r²SCAN+rVV10 gives the reaction SnCl4 → SnCl3* + Cl* on a-HfO2 (6.7 OH/nm²) (slab cell with a surface area of 1.19 nm²) (remark: one patch of a glass that a learned potential made) a bond distance of the new Sn-O bond in the final state of 2.01 Å and a bond distance of the new Cl-Hf bond in the final state of 2.58 Å.